DFT results

According to HSE, interstitial H near the pseudomorphic In0.5Ga0.5P/GaAs(001) interface (z = 4.2 Å into GaAs from interface 1, at charge +1 1 As and 1 Ga neighbours, at charge -1 1 Ga neighbours) (remark: one site in one model; a metastable level; this method missed its lab check) has an E(+1/0) − E_V, with E_V of GaAs of 1.22 eV, a (+1/0) charge transition level below the CBM of GaAs of 0.03 eV, an E(+1/0) − E_V, with E_V of In0.5Ga0.5P of 1.57 eV, a (+1/0) charge transition level below the CBM of In0.5Ga0.5P of 0.19 eV, an E(0/-1) − E_V, with E_V of GaAs of 0.41 eV and a (0/-1) charge transition level below the CBM of GaAs of 0.84 eV. According to HSE, the Ga vacancy near the interface between Al2O3 and Ga-terminated GaAs(001) (at 3.2 Å into GaAs off interface 1, the cation-terminated GaAs (001) upper face bordering Al2O3, with bonds to 4 As) (remark: one site in one model; a metastable level; not converged with the cell's size; this method missed its lab check) has an E(-2/-3) − E_V, with E_V of GaAs of 0.74 eV, a (-2/-3) charge transition level below the CBM of GaAs of 0.51 eV, an ε(-2/-3) − E_VBM, a-Al2O3 of 3.49 eV and a trap level (-2/-3) below E_C of a-Al2O3 of 1.95 eV.